K2SrOsO6 (Fm-3m) was studied in MN15-L, where its mean electron effective mass equals 0.82 electron masses.
hexagonal Au3Ag3Al2 (P-62m) was studied in DFT-PBEsol, where its formation energy equals -0.24 eV per atom.